Q: What does r2SCAN+rVV10 give for polar orthorhombic Hf0.5Zr0.5O2 whose cation sites are 3.12% La and 3.12% Y, with 1.56% of the O sites vacant to compensate (stress-free, one quasi-random Hf15Zr15LaYO63 cell)?
A: The effective coordination number of Y is 6.8, the average bond length of Y is 2.267 Å, the effective coordination number of O is 3.4 and the average bond length of O is 2.141 Å.

Task: estimate the r²SCAN result for Sb substituting for Ga (Sb_{Ga}) in zinc-blende GaP (space group F-43m) (neutral) (remark: its structure depends on the supercell's size).
Answer: Sb displacement from the ideal lattice site 0.29 Å

Task: estimate the PBEsol result for Sr3Hf2O7 (Ruddlesden-Popper) (stress-free, space group Cmc21) (remark: not checked against measurements).
Answer: lowest optical phonon frequency at q = 0 (24-atom cell, no non-analytic correction) 71 cm⁻¹ and highest optical phonon frequency at q = 0 (24-atom cell, no non-analytical correction) 801 cm⁻¹

Task: estimate the ωB97M-V//PBE0-D3(BJ) result for the gas-phase reaction In(NHtBu)3 → In(NHtBu)2 + NHtBu (remark: not checked against measurements).
Answer: bond dissociation enthalpy at 298 K 279.0 kJ/mol, ΔG_rxn at 298 K and 1 bar 220 kJ/mol, ΔG_rxn at 500 K and 1 bar 177 kJ/mol and ΔG_rxn at 700 K and 1 bar 134 kJ/mol

Q: What does ωB97M-V//ωB97X-D3(BJ) give for gaseous SiF4(py) (name: tetrafluoro(pyridine)silicon)?
A: The contribution of carbon 2p atomic orbitals to the molecular orbital holding the excess electron in the relaxed anion is 76 %, the contribution of nitrogen 2p atomic orbitals to the molecular orbital holding the excess electron in the relaxed anion is 20 % and the rms radius of the added electron's orbital at the anion equilibrium geometry is 2.0 Å.

Task: estimate the r2SCAN+rVV10 result for bare TiN(111), ending in Ti (0.93 nm² cell).
Answer: Φ 4.57 eV

Task: estimate the r²SCAN result for C54 TiSi2 with B substituted on Si sites at the (113) twin boundary (substituting for Si 1.7 Å from the boundary plane, one solute atom per 0.72 nm², with a the shortest axis and c the longest) (remark: not checked against measurements).
Answer: solute binding energy relative to a substitutional site in bulk TiSi2, negative if bound -0.60 eV

Task: estimate the r2SCAN+rVV10 result for a Cl atom (bonded to Si; accepting an H bond from N; Cl-Si 2.21 Å) of intact adsorbed SiHCl3 on amorphous Si3N4 with 4.3 NH2 and 4.3 NH per nm² (coverage 0.86 per nm²) (remark: one small patch, and a learned potential made the glass; the surface is metastable, as it has a lower form).
Answer: H-to-acceptor distance in the hydrogen bond received from nitrogen 2.31 Å and vertical offset Δz from the highest non-H atom of the pre-adsorption surface 1.1 Å

Task: estimate the rev-vdW-DF2 result for atomic H adsorbed on Ir(111) precovered with 1.9 acac per nm² (1.61 nm² cell, acac: acetylacetonate).
Answer: sum of net atomic Bader charges over the adsorbate -0.08 e, Δφ on adsorption 0.04 eV and ω_max of the adsorbate (harmonic) 2105 cm⁻¹

Task: estimate the transition-state theory on r2SCAN+rVV10 (no better than guessing on published processes) result for the initial uptake of tricarbonyl(trimethylenemethane)ruthenium with no inhibitor on TiN(111), with a full layer of O in the places of the next N, and H on one O in three versus amorphous SiO2 with 4.1 OH per nm² (precursor at 10 Pa) (remark: this method missed its lab check on sticking probabilities; first steps on ideal surfaces, not a film's selectivity; one patch of a glass that a learned potential made; the reference surface relaxed to a lower form; the slab has a lower form; this approach missed its lab check on selectivity; uptake on oxidised TiN may be too low).
Answer: base-10 logarithm of the oxidized-TiN-to-SiO2 uptake rate ratio at 150 °C -7.5

Q: What does r2SCAN+rVV10//rev-vdW-DF2 give for the formation of adsorbed Cp and H from adsorbed cyclopentadiene on the Al3Ti(110) slab terminated by aluminum (remark: the same calculation in rev-vdW-DF2 missed its lab check)?
A: The energy barrier for the surface reaction from the adsorbed initial state is 0.71 eV and the saddle-point energy with respect to the gaseous reactant is -0.14 eV.

Q: What does PBEsol give for diffusion of the pair of substitutional Cr and a vacancy on Al sites along the (10-14) twin boundary in corundum Al2O3 (charge -3) (remark: not checked against measurements; no finite-size charge correction; the two grains differ in potential)?
A: The migration barrier along [-12-10] is 2.57 eV, the migration barrier along [-2021] is 2.20 eV and the lowest-direction migration energy relative to bulk is -0.72 eV.